## TaIr3In2 in P4/mmm
r2SCAN results
R(450 nm): 49 %
R(550 nm): 53 %
R(633 nm): 57 %
R(650 nm): 58 %

## NbAu in P4/mmm
r2SCAN results
R(450 nm): 51 %
R(550 nm): 57 %
R(633 nm): 59 %
R(650 nm): 59 %

## Y₆C₂TeS₃ in C2/m
r2SCAN results
R(450 nm): 26 %
R(550 nm): 24 %
R(633 nm): 25 %
R(650 nm): 24 %

## Ti₄Ta₂NbMo₂ in P-1
r2SCAN results
R(450 nm): 51 %
R(550 nm): 51 %
R(633 nm): 58 %
R(650 nm): 60 %

## Sc₂Rh₂Zn in C2/c
r2SCAN results
R(450 nm): 52 %
R(550 nm): 50 %
R(633 nm): 51 %
R(650 nm): 51 %

## YRhGe₃ in P2/m
r2SCAN results
R(450 nm): 46 %
R(550 nm): 45 %
R(633 nm): 45 %
R(650 nm): 45 %

## Cr2GaC in R-3m
r2SCAN results
R(450 nm): 47 %
R(550 nm): 51 %
R(633 nm): 56 %
R(650 nm): 57 %

## MnTeF₂ in R-3m
r2SCAN+U+rVV10 results
R(450 nm): 50 %
R(550 nm): 29 %
R(633 nm): 63 %
R(650 nm): 65 %